{"formula": "NH₂/H-terminated AlN(101̄0) (one NH₂ on each surface Al, one H on each surface N)", "case": "band of the rock of NH2 bonded to Al (mixed with the wag of NH2 bonded to Al; the lower in wavenumber of 2 such; one mode per cell) at the reacting site after the step N-H* + Hf(NMe2)4 → N-Hf(NMe2)3* + HNMe2, 0.9 nm² per periodic cell", "xc": "rev-vdW-DF2", "remark": "the product may have lower forms; less sure, as it couples to atoms that were held", "wave number (harmonic) [cm⁻¹]": 647}